DFT results

Calculations on Ge3C [#44] with TPSS yield a DOS within ~0.4 eV of E_F of 0.118 states/eV per atom and a mixing energy relative to Ge and C in the P63/mmc structure of 389.5 meV atom⁻¹.
Calculations on the Ca-Ti-Ga compound CaTi2Ga4 [#139] with GGA-PBEsol (remark: without LO-TO splitting) yield a highest phonon wavenumber at q = 0 (without LO–TO splitting) of 272 cm-1.
With GGA-PBEsol, we obtain for a P dopant on a Ni site in barium nickelate (BaNiO3) [#186] (doped with 16.7% phosphorus) (remark: doubtful: the cell may not be fully relaxed) a largest local spin magnetic moment μ_spin of 0.280 Bohr magnetons.
Calculations on the (1 0 0) facet of Mg2SSe [#59] (9.4 Å thin film) with LDA yield a calculated direct band gap of 0.858 eV.
With GGA-PBEsol, we obtain for lithium aluminum disulfide (LiAlS2) [#122] a formation energy from the elements of -1.28 eV/atom.
Calculations on a neutral Te vacancy (site 2 of 5) in a sheet of BiSb3SeTe5 (supercell of 20 atoms) with GGA-PBEsol yield a calculated HOMO-LUMO gap of 0.147 eV.
Calculations on TiSnS3Se [#6] with r²SCAN+D3(BJ) yield a cell volume per atom of 22.1 Å³ per atom.
With r²SCAN, we obtain for a neutral Co vacancy in Fe-Co-Ni compound Fe3Co2Ni7 [#38] (24-site supercell, all Δμ = 0 relative to the elemental phases) a defect formation energy of 1.82 eV.
With r²SCAN, we obtain for neutral antisite In on the Au sublattice (site 2 of 2) in Pd-Au-In compound PdAu4In2 [#65] (28-site supercell, all Δμ = 0 relative to the elemental phases) a defect formation energy of 0.11 eV.
Calculations on a neutral Zr vacancy (site 1 of 2) in Zr2GaN (zirconium gallium nitride) [#160] (28-site supercell, all Δμ = 0 relative to the elemental phases) with AM05 (remark: doubtful: it includes the strain energy of another functional's geometry) yield a defect formation energy of 3.82 eV.
Calculations on a Li dopant on an Ag site in Au-Ag compound Au4Ag [#139] (1-in-5 replacement) with r²SCAN (remark: doubtful: the k-mesh, or the interpolation on it, may be too coarse) yield an a-axis lattice constant of 2.881 Å and a cell parameter along the c axis of 20.86 Å.
With HSE06, we obtain for the (1 0 0) facet of Y-Ti-Nb-Ir compound YTiNbIr2 [#119] (4.3 Å thin film) a DOS within ~0.2 eV of E_F of 0.522 states/eV per atom.
With HSE06+D3(BJ), we obtain for a S dopant on a Br site (site 1 of 3) in ZrIBr2 [#38] (1-in-16 replacement) (remark: doubtful) a calculated largest gap near E_F of 0.746 eV.
Calculations on the (1 1 0) facet of Rb3As2 (rubidium arsenide) [#15] (6.3 Å thin film) with HSE06 yield a workfunction of 1.68 eV.
Calculations on neutral antisite Rb on the Fr sublattice in FrRbSb3 (francium rubidium antimonide) [#69] (30-site supercell, all Δμ = 0 relative to the elemental phases) with r²SCAN+D4+SOC yield a defect formation energy of 0.09 eV.
With optPBE-vdW, we obtain for an Al dopant on a Si site in LaScRhSi2 (lanthanum scandium rhodium silicide) [#119] (1-in-10 replacement) a DOS within ~0.4 eV of E_F of 0.457 states/eV per atom.